Computed values

1. NdZn2GaGe (I4mm): r2SCAN calculated density 7.34 g/cm³, N(E_F) 0.314 per eV per atom
2. LaMn2ThTe8 (P4mm): r²SCAN+rVV10 calculated density 6.42 g/cm³, E_hull (compound itself excluded from the hull) 17 meV per atom, cohesive energy of the solid 4.10 eV atom⁻¹, N(E_F) 0.14 per eV per atom
3. MnFeNi2B3 (Pnma): r2SCAN calculated density 7.20 g/cm³, E_hull (compound itself excluded from the hull) 46 meV per atom, cohesive energy of the solid 5.41 eV atom⁻¹, N(E_F) 0.21 per eV per atom
4. Ni3InGe2 (P6/mmm): r2SCAN calculated density 8.20 g/cm³, E_hull (compound itself excluded from the hull) -18 meV per atom, cohesive energy of the solid 4.29 eV atom⁻¹, N(E_F) 0.27 per eV per atom